1. Mg2GaPN4 (Pmn2_1): DFT-r2SCAN (remark: no self-trapped carrier was found) EST (electron) 0.00 eV
2. Sr2SnO4 (strontium orthostannate) (Cmce): DFT-r2SCAN (remark: no self-trapped carrier was found) EST (electron) 0.00 eV
3. cubic calcium titanate: DFT-r2SCAN (remark: no self-trapped carrier was found) EST (electron) 0.00 eV, self-trapping energy of a metal- or metalloid-centered electron polaron 0.00 eV
4. orthorhombic CaZrO3 (Pnma): DFT-r2SCAN EST (electron) 0.04 eV, electron polaron level below the CBM 0.78 eV, self-trapping energy of a metal- or metalloid-centered electron polaron 0.04 eV
5. CaY2Te4 (P2/m): DFT-r2SCAN (remark: no self-trapped carrier was found) EST (electron) 0.00 eV, self-trapping energy of a metal- or metalloid-centered electron polaron 0.00 eV
6. BaSr3Ti4O12 (I4mm): DFT-r2SCAN (remark: no self-trapped carrier was found) EST (electron) 0.00 eV, self-trapping energy of a metal- or metalloid-centered electron polaron 0.00 eV
7. ScGaO3 (C2/m): DFT-r2SCAN (remark: no self-trapped carrier was found) EST (electron) 0.00 eV
8. LaNb3O9 (C2/m): DFT-r2SCAN (remark: no self-trapped carrier was found) EST (electron) 0.00 eV
9. BaTe2F10 (C2/c): r²SCAN+rVV10 EST (electron) 2.06 eV, electron polaron level below the CBM 4.73 eV
10. AlTaO4 (aluminum tantalate) (Pbcn): DFT-r2SCAN EST (electron) 0.25 eV, electron polaron level below the CBM 0.91 eV
11. CaS3O10 (P2_1/c): DFT-r2SCAN EST (electron) 3.62 eV, electron polaron level below the CBM 6.08 eV
12. Sr3Ga2O6 (I4/mmm): DFT-r2SCAN (remark: no self-trapped carrier was found) EST (electron) 0.00 eV